| compound | symmetry | case | functional | remark | result |
|---|---|---|---|---|---|
| antipolar orthorhombic (Pbca) ZrO2 with Lu on 12.5% of the cation sites and compensating vacancies on 3.12% of the O sites | - | stress-free, one quasi-random Zr28Lu4O62 cell | GGA-PBEsol | not checked against measurements | relative energy with respect to the ferroelectric Pca2_1 phase -10.1 meV per formula unit |
| gas-phase reaction TiCl4 + Si(CH3)(OSiH3)3 → Ti(CH3)Cl3 + SiCl(OSiH3)3 | - | second reactant: a molecular model of a methyl; surface modeled: a low-k organosilicate | ωB97M-V//ωB97X-D3(BJ) | another of the model's groups binds in the highest saddle, which may lie too low | quantum tunnelling correction factor at 100 °C from the Eckart model for the highest transition state 1; quantum tunnelling correction factor at 200 °C from the Eckart model for the highest transition state 1; quantum tunnelling correction factor at 300 °C from the Eckart model for the highest transition state 1; quantum tunnelling correction factor at 400 °C from the Eckart model for the highest transition state 1 |
| elementary step Si₂Cl₆_ad → 2 SiCl₃_ad on Si-terminated NiSi₂(111) | - | - | harmonic transition-state theory on RPBE//rev-vdW-DF2 | a lower path, on which other bonds change too, may exist; only an estimate, as no saddle converged; the reactant is unbound in this method, so this means little | log10(k_f/s⁻¹) at 200 °C -3.8; log10(k_f/s⁻¹) at 300 °C -0.9; log10(k_f/s⁻¹) at 400 °C 1.2 |
| NH₃/Ge(110):H, with each top-layer Ge bonded to a single H | - | not dissociated, surface concentration 0.74E14 cm-2 | r2SCAN+rVV10 | - | E_def(surface) 0.01 eV; adsorbate preparation energy 0.00 eV; interaction energy between the deformed adsorbate and the deformed surface -0.17 eV; non-local van der Waals contribution to the adsorption energy -0.08 eV; zero-point vibrational energy difference upon adsorption 0.03 eV; maximum adsorbate vibrational wavenumber (harmonic approximation) 3585 cm-1 |
| 4H-SiC | P63mc | vacancy of C, 4H polytype, charge -2, on the C site with 4 Si at 1.89 Å, atom: C with 4 Si at 1.85 to 2.14 Å, 3.0 Å from the defect | r2SCAN ΔSCF | such values missed their lab check | C 1s binding energy shift with respect to the corresponding site in the pristine bulk -1.33 eV; ΔE_B(C 1s) relative to the perfect-crystal C site average -1.31 eV; C 1s initial-state CLS vs. the equivalent site in defect-free bulk -1.08 eV; core-hole screening component of the carbon 1s XPS chemical shift vs. the same crystallographic site in the defect-free crystal -0.25 eV |
| beta-N₄Si₃ | - | H on the N site, N site at Wyckoff 2c (3-fold axis), q = +2, without phonon–carrier scattering, defect density 1e20 cm⁻³, orientational average | PBEsol (partly with r2SCAN force constants) + T-matrix and Boltzmann transport | the same calculation in r2SCAN missed its lab check on dopants that give free carriers; the defect's scattering is probably a little low; this method makes the pure crystal's conductivity far too high; rough, as a distortion around the defect is nearly unstable | k_L (T = 200 K) 112 W/mK; k_L (T = 400 K) 62.6 W/mK; k_L (T = 600 K) 44.3 W/mK |
| amorphous-phase InGaZnO₄ | - | Ga atom (neighbours O at 1.82, 1.82, 1.86 and 1.87 Å; nearest metal Zn at 3.05 Å; 2.47 Å from the defect) at interstitial H (charge +1; as a hydroxyl; nearest metals Ga at 2.5 Å, Zn at 2.5 Å, Zn at 2.5 Å, Zn at 2.6 Å and Ga at 3.0 Å) | r2SCAN ΔSCF | not checked against measurements; a learned potential made the glass; without the cell's charged background, about 0.2 eV higher per unit of positive charge | Ga 2p XPS binding energy shift vs. the mean over Ga atoms in the defect-free film 0.37 eV |
| gaseous SeH(iPr) | - | name: hydrido(isopropyl)selenium | ωB97X-D3(BJ) | - | selenium–hydrogen distance (centre to ligand) 1.464 Å; selenium–carbon distance (centre to ligand) 1.961 Å; angle C-Se-H 96 degrees |